r²SCAN run on N-doped Σ3 (111)[1-10] coherent twin grain boundary of fcc Ir, 1.3 solute atoms per nm² (remark: this method missed its lab check) finished: energy change on moving the solute from its most stable bulk Ir site to the most stable segregation site (negative if bound) = -0.08 eV